the gas-phase protolysis WH(O)Cl3 + H2 → WH2(O)Cl2 + HCl
functional: transition-state theory with Eckart tunneling on PW6B95-D3(BJ)//ωB97X-D3(BJ) (ωB97X-V for some structures)
remark: the same calculation in ωB97M-V missed its lab check on rates
log10 of the bimolecular rate constant in cm³/(molecule·s) at 100 °C (high-pressure limit): -28.3
log10 of the bimolecular rate constant in cm³/(molecule·s) at 200 °C (high-pressure limit): -24.9
log10 of the bimolecular rate constant in cm³/(molecule·s) at 300 °C (high-pressure limit): -22.7
log10 of the bimolecular rate constant in cm³/(molecule·s) at 400 °C (high-pressure limit): -21.1

non-crystalline Ga-Zn oxide of metal composition Ga:Zn = 1:1, O atom (bonded to 2 Ga and 1 Zn; 3.16 Å from the defect) at interstitial H (charge -1; as a hydroxyl; nearest metals Ga at 2.5 Å, Ga at 2.6 Å, Zn at 2.6 Å, Zn at 2.9 Å and Zn at 3.4 Å)
functional: HSE06 on r²SCAN geometries
remark: such values missed their lab check; a learned potential made the glass; metals trap two of the electrons; includes a lasting rearrangement of the glass
C_Q(¹⁷O): 4.36 MHz

zircon-type HfSiO₄, nearest-neighbor P_Si–Hᵢ pair, charge -2
functional: r2SCAN
remark: such values missed their lab check
O 1s EB(defective) − EB(pristine) in the initial-state picture for an atom 1.4 Å from the defect centre: -0.06 eV
initial-state O 1s ΔBE referenced to the defect-free host (1 atom, distance to defect center 2.0 Å, algebraic minimum over 2 nonequivalent sites at that distance): -0.08 eV
initial-state O 1s core-level binding energy shift relative to the pristine crystal for an atom 2.0 Å from the defect center (higher value of 2 inequivalent site types at that distance): 0.06 eV
O 1s EB(defective) − EB(pristine) in the initial-state picture for an atom 2.3 Å from the defect centre: -1.25 eV
O 1s EB(defective) − EB(pristine) in the initial-state picture for an atom 2.5 Å from the defect centre: -1.27 eV
O 1s EB(defective) − EB(pristine) in the initial-state picture for an atom 2.7 Å from the defect centre: -1.13 eV

Ir(MeCp)(chd) adsorbed on Ir(211) precovered with 1.6 (MeCp) per nm², 1.82 nm² cell, chd: 1,3-cyclohexadiene
functional: rev-vdW-DF2
remark: this method missed its lab check on clean surfaces; an adsorbate's ring lies on the surface, and has nearly left its metal; an adsorbed state may be short-lived
ΔE_ads relative to the clean surface (positive = weaker adsorption): 1.76 eV

one adsorbed Na atom on an Hf(0001) substrate
functional: transition-state theory on RPBE with PBEsol's prefactor
remark: the same calculation in r2SCAN+rVV10 missed its lab check on barriers; the slab's magnetism may be an artefact; only a scale, as the barrier is under 3 kT
adatom hop rate per path along the easy diffusion direction at 25 °C: 6.4e+11 s⁻¹
adatom hop rate per path along the easy diffusion direction at 100 °C: 7e+11 s⁻¹
adatom hop rate per path along the easy diffusion direction at 250 °C: 7.8e+11 s⁻¹
adatom hop rate per path along the easy diffusion direction at 400 °C: 8.3e+11 s⁻¹

wurtzite GaN, nearest-neighbor Sc_Ga–Si_Ga pair, charge +1, C1 symmetry, local vibrational mode: the 3rd highest of 7, mainly a stretch of N-Si
functional: PBEsol at r²SCAN's lattice
remark: may lie within the host's longitudinal optical band
harmonic wavenumber ν̃: 751 cm-1

zincite (ZnO), nearest-neighbor Ag_Zn–In_Zn pair, charge 0
functional: r2SCAN
remark: such values missed their lab check, which had only other elements
Zn 2p EB(defective) − EB(pristine) in the initial-state picture for an atom 3.6 Å from the defect centre: -0.17 eV
Zn 2p EB(defective) − EB(pristine) in the initial-state picture for an atom 4.0 Å from the defect centre: -0.16 eV
initial-state Zn 2p core-level binding energy shift relative to the pristine crystal, averaged over 2 atoms at 4.2 Å from the defect center (lower value of 2 inequivalent site types at that distance): -0.17 eV
initial-state Zn 2p core-level binding energy shift relative to the pristine crystal for an atom 4.2 Å from the defect center (higher value of 2 inequivalent site types at that distance): 0.23 eV
initial-state contribution to the Zn 2p XPS binding-energy shift from the pristine crystal, averaged over 2 atoms 4.6 Å from the defect centre: -0.15 eV

gaseous BMe3(NCMe), name: (acetonitrile)trimethylboron
functional: G0W0@ωB97X-D3(BJ)//ωB97X-D3(BJ)
remark: not checked against measurements
IE of occupied level 10, numbered from the top with degenerate levels merged: 20.8 eV
IE of occupied level 11, numbered from the top with degenerate levels merged: 22.2 eV
IE of occupied level 12, numbered from the top with degenerate levels merged: 26.0 eV
IE of occupied level 13, numbered from the top with degenerate levels merged: 30.4 eV

hydroxylated monoclinic HfO₂(1̄11) surface bearing 2.3 terminal OH and 2.3 bridging OH per nm², reaction O-H* + SiH(NMe2)3 → O-SiH(NMe2)2* + HNMe2 (first ligand exchange), 1.31 nm² cell
functional: rev-vdW-DF2//r²SCAN+rVV10
remark: not checked against measurements; includes a rearrangement after desorption; other bonds change too; the by-product is still bonded
desorption energy of the gas-phase product: -0.22 eV

amorphous 4:1:1 indium-gallium-zinc oxide, O atom (bonded to 2 In and 2 Ga; 3.47 Å from the defect) at interstitial H (charge -1; as a hydroxyl; nearest metals In at 2.6 Å, In at 2.7 Å, In at 2.7 Å, In at 3.0 Å and In at 3.1 Å)
functional: LAK on r²SCAN geometries
remark: such values missed their lab check; a learned potential made the glass; it may ionize in a larger cell; metals trap two of the electrons, and in HSE06 such forms are almost never as stable as charge +1
C_Q(¹⁷O): 3.63 MHz

amorphous In-Zn oxide (In:Zn = 1:5), O atom (of a hydroxyl; neighbours Zn at 1.98 Å (which has 4 O), Zn at 2.01 Å (4 O), Zn at 2.07 Å (4 O); H at 0.982 Å; 0.98 Å from the defect) at two interstitial H from a split H2 (charge 0; as one H on metal and a hydroxyl; the metals nearest to either H are Zn at 1.7 Å, Zn at 1.7 Å, Zn at 2.3 Å, Zn at 2.4 Å and Zn at 2.6 Å)
functional: HSE06 ΔSCF on r²SCAN geometries
remark: a learned potential made the glass
O 1s XPS binding energy shift vs. the mean over O atoms in the defect-free film: 1.96 eV

Ge₄Se₃S (space group P1̄), Pdᵢ center, an ordered alloy
functional: HSE06
remark: a lower state may be missing; a charge may not be stable; this method missed its lab check on levels
no-phonon line energy for electron trapping by the defect in charge state +1: 1.14 eV
E_rel (e⁻ capture at q = +1): 0.34 eV
PL peak position for radiative electron capture by the +1 charge state: 0.80 eV
spectral width of the emission at T = 300 K (e⁻ capture, initial q = +1): 0.32 eV

elementary step SiCl₄* → SiCl₃* + Cl* on the Si-terminated ZrSi₂(021) surface, axes c < a < b
functional: RPBE//rev-vdW-DF2
remark: DFT didn't follow the whole path; the reactant is unbound in this method, so this means little
activation energy (Ea) relative to the adsorbed reactant state: 0.73 eV

amorphous In-Ga-Zn oxide (In:Ga:Zn = 10:1:1), O atom (bonded to 4 In at 2.10 to 2.29 Å), defect-free, quenched sample 7
functional: HSE06 on r²SCAN geometries
remark: such values missed their lab check; a learned potential made the glass
C_Q(¹⁷O): 1.71 MHz

non-crystalline In-Zn oxide of metal composition In:Zn = 1:3, Zn atom (with a share of the trapped electrons; neighbours O at 1.97, 2.00 and 2.09 Å; nearest metal Zn at 2.57 Å; 1.78 Å from the defect) at an O vacancy (charge 0; the missing O was bonded to 1 In and 3 Zn; nearest metals Zn at 1.6 Å, Zn at 1.8 Å, Zn at 1.8 Å, In at 2.6 Å and Zn at 3.1 Å)
functional: r2SCAN
remark: a learned potential made the glass
excess s-electron population in the atomic sphere over that of the same atom in the absence of the defect: 0.05

[Sn(C₂H₄NO₂)₂] dissolved in water, distorted pyramidal, with the ion at the apex, singlet, ligand bound by 2 amine N and 2 carboxyl O; ligand, in any protonation state: glycinate
functional: B3LYP-D4/C-PCM with no outer waters
Sn–O(carboxyl) bond length: 2.215 Å
bond length d(Sn–N) to the amine donor: 2.448 Å

α-Al2O3 (space group R-3c), Ga on Al's site next to Hf on Al's site, charge -1
functional: r2SCAN
remark: such values missed their lab check
initial-state contribution to the O 1s XPS binding-energy shift from the pristine crystal, averaged over 3 atoms 1.9 Å from the defect centre: -1.29 eV
initial-state contribution to the O 1s XPS binding-energy shift from the pristine crystal, averaged over 3 atoms 2.7 Å from the defect centre: -0.38 eV
initial-state contribution to the O 1s XPS binding-energy shift from the pristine crystal, averaged over 3 atoms 3.1 Å from the defect centre: -0.62 eV

clean Mo(110) surface after addition of 3.6 F/nm², recoil ejection of MoF from the surface, kick along the outward normal to the group MoF as a whole with ligands that it shared with its neighbours, which has 10 Mo-Mo and 2 F-Mo bonds to the surface and whose Mo lies 1.43 Å below the highest atom, 0.84 nm² cell at 0 K
functional: PBEsol on r²SCAN geometries
remark: the same calculation in r2SCAN missed its lab check on differences between elements' cohesive energies
frozen-geometry removal energy E_rem of neutral MoF: 10.28 eV

non-crystalline Ga-Zn oxide of metal composition Ga:Zn = 1:2, O atom (bonded to 1 Ga and 2 Zn at 1.79 to 1.96 Å) (the lower in coupling of 2 such), defect-free, quenched sample 6
functional: r2SCAN
remark: such values missed their lab check; a learned potential made the glass
C_Q(¹⁷O): 4.87 MHz
EFG tensor asymmetry: 0.43

transition state 3 in the aqueous-phase Ta–O scission of the Ta₂O₅ model cluster TaO(OH)₂-OTaO(OH)₂ by H₃PO₄, 4 further explicit waters, etchant at 1 mol/L, a path on which the metal first binds the new group; at this point: H transfer
functional: B3LYP-D4/C-PCM
tantalum–oxygen separation along the bond to the leaving group: 2.029 Å
unsigned wavenumber of the imaginary mode: 770 cm-1

amorphous Ga-Zn oxide (Ga:Zn = 2:1), Ga atom (bonded to 4 O; 3.14 Å from the defect) at interstitial H (charge +1; as a hydroxyl; nearest metals Ga at 2.3 Å, Ga at 2.6 Å, Ga at 2.7 Å, Ga at 3.1 Å and Ga at 3.3 Å)
functional: r2SCAN
remark: such values missed their lab check; a learned potential made the glass; includes a lasting rearrangement of the glass
⁷¹Ga NMR quadrupolar coupling parameter C_Q: 16.8 MHz
EFG tensor asymmetry: 0.82

otherwise H-terminated Si(001)-(2×1) with rebonded SB steps, reaction Ge2H6(g) → Ge2H5* + H* (dissociative adsorption) at the two atoms of the upper terrace's last dimer (bare Si and bare Si), 4.73 nm² cell
functional: RPBE//r²SCAN+rVV10
remark: r2SCAN+rVV10 missed its lab check on barriers
activation energy from the adsorbed state: 0.15 eV
relative energy of the transition state (zero = separated reactants): 0.24 eV
barrier for the reverse reaction: 2.09 eV
effective energy barrier (largest climb from any state to any later state on the path): 0.24 eV

monoclinic Ga₂O₃, nearest-neighbor S_O–V_Ga pair, on the Ga site with 4 O neighbours at a mean 1.84 Å and the O site with 4 Ga neighbours at a mean 2.01 Å, net spin 1 μB at charge +2 and 0 μB at charge +1, in a metastable form at charge +2 and +1
functional: HSE06
remark: it has rearranged away from the named sites; one charge is never the lowest (negative U); the same atoms are lower as another defect; from an extrapolated curve; such barriers missed their lab check, and real ones can be far lower
classical barrier for electron capture at charge state +2 (configuration-coordinate diagram): 0.26 eV

amorphous In-Ga oxide (In:Ga = 1:5), O atom (bonded to 3 Ga; 3.51 Å from the defect) at an O vacancy (charge 0; the missing O was bonded to 1 In and 2 Ga; nearest metals Ga at 1.4 Å, In at 1.7 Å, Ga at 2.6 Å, Ga at 3.5 Å and Ga at 3.5 Å)
functional: LAK on r²SCAN geometries
remark: such values missed their lab check; a learned potential made the glass; includes a lasting rearrangement of the glass
C_Q(¹⁷O): 5.02 MHz